First-principles data

Formula & Symmetry & Case & Functional & Shortest helium-cobalt distance [Å] & Shortest helium-silicon distance [Å] & Separation of the helium atom from the closest ideal He-neighboring silicon lattice site [Å] \\
\hline
CoSi & P213 & helium interstitial, most stable site, He next to 2 Co and 1 Si & r²SCAN & 1.64 & 1.90 & 1.37 \\